Calculated properties

Task: estimate the r²SCAN+rVV10 result for the reaction O-H* + SiPh(OMe)3 → O-Si(OMe)3* + C6H6 (first ligand exchange) on amorphous SiO$_{2}$ with 4.1 OH/nm² (surface cell area 1.45 nm²) (remark: one patch of a glass that a learned potential made).
Answer: zero-point correction to E$_{a}$ from the adsorbed state -0.06 eV, change in the transition-state energy on including ZPE, versus separated reactants -0.05 eV, zero-point vibrational contribution to ΔE$_{ads}$ in the pre-reaction state 0.01 eV and ΔE$_{ZPE}$ of the overall reaction, from separated reactants to separated products 0.04 eV

Task: estimate the r²SCAN+rVV10 result for the reaction PHC(CH3)3* → PH* + H* + CH2C(CH3)2(g) (β-hydride elimination; the group's β H atom goes to a surface Si atom that is three or more bonds from its site) at the two atoms of one dimer (Si-PHC(CH3)3 and Si-H) on otherwise clean Si(001)-2×1 (2.36 nm² cell) (remark: the surface rearranged as it relaxed).
Answer: E$_{ZPE}$(TS) − E$_{ZPE}$(initial state) -0.15 eV and zero-point correction to ΔE$_{rxn}$, to the separated products -0.17 eV

Task: estimate the r²SCAN+rVV10 result for the reaction O-H* + SiMe3(NMe2) → O-SiMe3* + HNMe2 (first ligand exchange) on hydroxylated monoclinic HfO$_{2}$($\bar{1}$11) with 2.3 terminal and 2.3 bridging OH/nm² (surface cell area 1.31 nm²) (remark: other bonds change too).
Answer: zero-point correction to E$_{a}$ from the adsorbed state 0.03 eV, change in the transition-state energy on including ZPE, versus separated reactants 0.03 eV and ΔE$_{ZPE}$ of the overall reaction, from separated reactants to separated products 0.04 eV

Task: estimate the r²SCAN+rVV10 result for the reaction Si2H6(g) → Si2H5* + H* (dissociative adsorption) at the two atoms of one dimer (bare Ge and bare Ge) on bare Ge(001)-(2×1) surface, biaxial strain +1.5% (surface cell area 2.64 nm²).
Answer: zero-point correction to E$_{a}$ from the adsorbed state -0.04 eV, change in the transition-state energy on including ZPE, versus separated reactants -0.02 eV, zero-point vibrational contribution to ΔE$_{ads}$ in the pre-reaction state 0.02 eV and zero-point energy correction to the reaction energy from the separated reactants to the product 0.02 eV

Task: estimate the r²SCAN+rVV10 result for the reaction Si-H* + Hf(NMe2)4 → Si-Hf(NMe2)3* + HNMe2 (ligand exchange on a hydrogen-ended surface) on hydrogen-terminated (100) surface of Si$_{0.5}$Ge$_{0.5}$ (2×1 reconstruction, one H per dimer atom) (surface cell area 1.22 nm²) (remark: one random arrangement of the alloy).
Answer: zero-point correction to E$_{a}$ from the adsorbed state -0.04 eV, change in the transition-state energy on including ZPE, versus separated reactants -0.02 eV, zero-point vibrational contribution to ΔE$_{ads}$ in the pre-reaction state 0.02 eV and ΔE$_{ZPE}$ of the overall reaction, from separated reactants to separated products 0.11 eV

Task: estimate the r²SCAN+rVV10 result for the reaction CH4(g) + H* → CH3* + H2(g) (exchange with a surface group; the two bonds swap partners) at a surface Si atom at a step's edge on hydrogen-terminated 4H-SiC (000$\bar{1}$) with bilayer-height steps (surface cell area 2.62 nm²).
Answer: zero-point correction to E$_{a}$ from the adsorbed state -0.10 eV, change in the transition-state energy on including ZPE, versus separated reactants -0.07 eV, zero-point vibrational contribution to ΔE$_{ads}$ in the pre-reaction state 0.03 eV and ΔE$_{ZPE}$ of the overall reaction, from separated reactants to separated products -0.17 eV

Q: What does r²SCAN+rVV10 give for the ligand transfer F* + GaCl3 → Cl* + GaFCl2, which hands Cl to a top Zn atom (originally bonded to 4 F and 1 O) on fluorinated ZnO(10$\bar{1}$0) in the wurtzite structure, 11.9×10¹⁴ F/cm² (surface unit cell of 1.34 nm²) (remark: the surface is metastable, as it has a lower form)?
A: The zero-point vibrational energy correction to the barrier from the adsorbed state is -0.01 eV, the difference in zero-point vibrational energy between the transition state and the separated reactants is 0.03 eV and the change in zero-point energy on adsorption, before reaction is 0.05 eV.

Q: What does r²SCAN+rVV10 give for the etch step *ReF + *F → ReF2(g) (the Re is an adatom, and takes F from the terrace) on Re(0001) with 3.8 F per nm² on its terrace (1.05 nm² cell)?
A: The ZPE(TS) − ZPE(IS) is -0.02 eV.

Q: What does r²SCAN+rVV10 give for the etch step NF3(g) → F (on 1 Ti) + F (on 2 Ti) + NF (on 1 O), which frees NOF (NF3 breaking its N-F bond) on pristine (101) facet of anatase TiO$_{2}$ (surface unit cell of 1.16 nm²)?
A: The zero-point vibrational energy correction to the barrier from the adsorbed state is -0.06 eV, the difference in zero-point vibrational energy between the transition state and the separated reactants is -0.02 eV, the change in zero-point energy on adsorption, before reaction is 0.04 eV and the zero-point energy correction to the reaction energy, from separated reactants to product is -0.02 eV.

Q: What does r²SCAN+rVV10 give for the ligand transfer F* + NbCl5 → Cl* + NbFCl4, which hands Cl to a top Al atom (originally bonded to 3 O and 3 F) on fluorinated α-Al$_{2}$O$_{3}$(0001), θ(F) = 15.3 nm⁻² (surface unit cell of 1.37 nm²) (remark: the saddle covers only part of the step)?
A: The zero-point vibrational energy correction to the barrier from the adsorbed state is -0.02 eV and the difference in zero-point vibrational energy between the transition state and the separated reactants is -0.01 eV.

Task: estimate the r²SCAN+rVV10 result for the etch step *Ga + *OH + HF(g) → *Ga-F + H2O(g) (HF turning OH into H2O) on GaN(0001), with OH on three in four of the top Ga atoms and H2O on the rest (1.05 nm² cell) (remark: the polar slab has an unscreened field; the saddle covers only a later part of the step; the surface is metastable, as it has a lower form).
Answer: vibrational zero-point correction to ΔE‡, relative to the first structure on the path 0.01 eV and difference in zero-point vibrational energy between the transition state and the separated reactants 0.13 eV

Task: estimate the r²SCAN+rVV10 result for the etch step *AlI2 + *I → AlI3(g) (the Al is an adatom, and takes I from the terrace) on Al(111) bearing 3.6 terrace I per nm² (surface unit cell of 1.10 nm²) (remark: another form of the site takes a further ligand with no barrier).
Answer: ZPE(TS) − ZPE(IS) -0.01 eV and ZPVE correction to the reaction energy to the isolated products 0.00 eV

Task: estimate the r²SCAN+rVV10 result for the etch step *PtF3 + *F → PtF4(g) (the Pt is an adatom, and takes F from the terrace) on Pt(111) bearing 3.7 terrace F per nm² (surface unit cell of 1.07 nm²) (remark: its electronic state is in doubt).
Answer: ZPE(TS) − ZPE(IS) -0.02 eV

Q: What does r²SCAN+rVV10 give for the reaction Mg(C5H5)2(g) + NH2* → NH(MgC5H5)* + C5H6(g) (exchange with a surface group; the two bonds swap partners) at a surface Al atom on H-passivated AlN(0001), except at the reaction site (75% H coverage of the top-layer atoms, H bonded to a neighbouring Al, lateral cell area 1.00 nm²) (remark: the surface rearranged as it relaxed)?
A: The zero-point correction to the activation barrier (from an intermediate) is -0.16 eV, the change in the transition-state energy on including ZPE, versus separated reactants is -0.16 eV, the zero-point vibrational contribution to ΔE$_{ads}$ in the pre-reaction state is 0.02 eV and the ΔE$_{ZPE}$ of the overall reaction, from separated reactants to separated products is -0.08 eV.

Task: estimate the r²SCAN+rVV10 result for the etch step HF(g) → F (on 1 Mo) + H (on 2 Mo) (HF splitting its H-F bond, starting over Mo and S) on monolayer MoS2, with one top S in 16 missing (1.40 nm² supercell).
Answer: ZPE(TS) − ZPE(adsorbed reactant) -0.12 eV, transition-state ZPVE relative to that of the separated reactants -0.09 eV, vibrational zero-point correction to ΔE$_{ads}$ of the unreacted molecule 0.03 eV and ZPE correction to the reaction energy (separated reactants → product) 0.02 eV

Task: estimate the r²SCAN+rVV10 result for the etch step (*N)2SiF2 + H(g) → (*N)SiHF2 + *N• (H• breaking the Si-N back bond, from the Si side; once the site has reacted with 1 HF; the site also has a dative bond to *NH2) on beta-Si$_{3}$N$_{4}$ (0001) surface bearing 6.0 NH$_{2}$ and 6.0 NH per nm² (surface unit cell of 1.50 nm²).
Answer: zero-point vibrational energy correction to the barrier from the adsorbed state 0.04 eV, difference in zero-point vibrational energy between the transition state and the separated reactants 0.17 eV, change in zero-point energy on adsorption, before reaction 0.13 eV and zero-point energy correction to the reaction energy, from separated reactants to product 0.20 eV

Q: What does r²SCAN+rVV10 give for the etch step *AuF2 + *F → AuF3(g) (the Au is an adatom, and takes F from the terrace) on Au(111) bearing 7.7 terrace F per nm² (surface unit cell of 1.16 nm²) (remark: a structure isn't fully relaxed)?
A: The ZPE(TS) − ZPE(IS) is 0.00 eV.

Q: What does r²SCAN+rVV10 give for the etch step *RhF + *F → RhF2(g) (the Rh is an adatom, and takes F from the terrace) on Rh(111) bearing 4.0 terrace F per nm² (surface unit cell of 0.99 nm²) (remark: its electronic state is in doubt; r2SCAN+rVV10's magnetism here may be an artefact; the saddle may be that of another motion)?
A: The ZPE(TS) − ZPE(IS) is 0.00 eV.

Task: estimate the r²SCAN+rVV10 result for the reaction GaH(g) + NH2* → NH(GaH2)* (insertion in a surface bond) at a surface In atom on H-passivated InN(0001), except at the reaction site (75% H coverage of the top-layer atoms, H bonded to a neighbouring In, lateral cell area 1.30 nm²) (remark: the surface rearranged as it relaxed).
Answer: zero-point correction to E$_{a}$ from the adsorbed state -0.20 eV, change in the transition-state energy on including ZPE, versus separated reactants -0.07 eV, zero-point vibrational contribution to ΔE$_{ads}$ in the pre-reaction state 0.13 eV and zero-point energy correction to the reaction energy from the separated reactants to the product -0.03 eV

Task: estimate the r²SCAN+rVV10 result for the reaction C (adatom) + Ge (top layer) → C (top layer) + Ge (adatom) (an adatom's exchange into the top layer) on clean Si(001)-2x1, Ge top layer (surface cell area 2.36 nm²).
Answer: E$_{ZPE}$(TS) − E$_{ZPE}$(initial state) -0.02 eV and ΔZPE of reaction 0.00 eV

Q: What does r²SCAN+rVV10 give for the reaction WCl4* → WCl3* + Cl* (further dissociation; following WCl5 → WCl4* + Cl*; the grafted W is bonded to four Mo of the surface) on Mo(110) clean surface (surface cell area 1.12 nm²)?
A: The E$_{ZPE}$(TS) − E$_{ZPE}$(initial state) is 0.00 eV.

Task: estimate the r²SCAN+rVV10 result for the etch step *Ir + *F → IrF(g) (the Ir is an adatom, and takes F from the terrace) on Ir(111) bearing 1.0 terrace F per nm² (surface unit cell of 1.02 nm²) (remark: another form of the site takes a further ligand with no barrier; the saddle may be that of another motion).
Answer: ZPE(TS) − ZPE(IS) -0.02 eV